DFT results

A surface Ir atom (bonded to 9 Ir, and to N of the adsorbate; 0.1 Å above the adsorbate-free surface's top heavy atom; one of 2 alike) beside intact adsorbed SiMe2(NMe2)2 on uncovered (111) face of iridium (coverage 0.98 per nm²) was studied in r2SCAN+rVV10, where its shortest bond length Ir-Ir equals 2.72 Å, its longest bond length Ir-Ir equals 2.77 Å and its bond length Ir-N (to the adsorbate) equals 2.28 Å.